Simulation summary

HSE predicts that the Ga2Zn2Ca2Ba(11-20) surface (space group R-3m) (9.1 Å thick film) has an electronic density of states near the Fermi level (within about 0.2 eV) of 0.308 states/eV per atom.

r²SCAN predicts that AlMg4Ca5 (space group P4/mmm) has an electronic density of states near the Fermi level (within about 0.2 eV) of 0.724 states/eV per atom.

r²SCAN gives LaNiGe2 (space group Cmcm) an electronic density of states near the Fermi level (within about 0.2 eV) of 0.436 states/eV per atom.

DFT-LDA predicts that the CrMo3(110) surface (space group P4/mmm) (4.3 Å thick film) (remark: doubtful) has an electronic density of states near the Fermi level (within about 0.2 eV) of 1.178 states/eV per atom.